Computed values

Task: estimate the HSE result for Sr2GeF8 in C2/m.
Answer: theoretical least direct gap 7.71 eV and theoretical band gap with spin-orbit coupling 7.71 eV

Q: What does r²SCAN give for BiAuO2 in P21/m?
A: The theoretical least direct gap is 1.90 eV and the theoretical band gap with spin-orbit coupling is 1.05 eV.

Q: What does r2SCAN+rVV10 give for Ba2NdPaAs4 in P2/m (remark: 4f levels left out)?
A: The theoretical least direct gap is 0.37 eV.

Q: What does HSE give for Sr2NiTiO6 in Fm-3m?
A: The theoretical least direct gap is 1.62 eV and the theoretical band gap with spin-orbit coupling is 1.61 eV.

Q: What does HSE give for NaLa(SO4)2 in P-1?
A: The theoretical least direct gap is 7.51 eV and the theoretical band gap with spin-orbit coupling is 7.45 eV.

Task: estimate the HSE result for Ra2NpS6 in P42/nmc.
Answer: theoretical least direct gap 2.21 eV

Q: What does HSE give for Ag2BeSnS4 in I-42m?
A: The theoretical least direct gap is 1.45 eV, the theoretical band gap with spin-orbit coupling is 1.45 eV and the theoretical least direct gap with spin-orbit coupling is 1.45 eV.

Task: estimate the HSE result for Rb2CoCrSe4 in Fddd.
Answer: theoretical least direct gap 1.28 eV

Task: estimate the HSE result for C12H12CoN2O6V2 in P-1.
Answer: theoretical least direct gap 3.16 eV

Task: estimate the HSE result for C16H21ClNRu in P-1.
Answer: theoretical least direct gap 2.09 eV and theoretical band gap with spin-orbit coupling 2.07 eV

Q: What does HSE give for Rb2(H3PO4)(SeO4) in Pc?
A: The theoretical least direct gap is 6.49 eV and the theoretical band gap with spin-orbit coupling is 6.43 eV.

Q: What does r2SCAN+rVV10 give for Tl2GdP2S7 in C2/m?
A: The theoretical least direct gap is 2.35 eV and the theoretical band gap with spin-orbit coupling is 2.27 eV.

Q: What does HSE give for KNaHfF6 in P-31c?
A: The theoretical least direct gap is 9.46 eV, the theoretical band gap with spin-orbit coupling is 9.41 eV and the theoretical least direct gap with spin-orbit coupling is 9.45 eV.

Task: estimate the HSE result for VMo2Se2S4 in P3m1.
Answer: theoretical least direct gap 1.38 eV

Q: What does HSE give for NbVO4 in C2?
A: The theoretical least direct gap is 1.12 eV.

Task: estimate the HSE result for Fr2NaYbCl6 in Fm-3m.
Answer: theoretical least direct gap 3.67 eV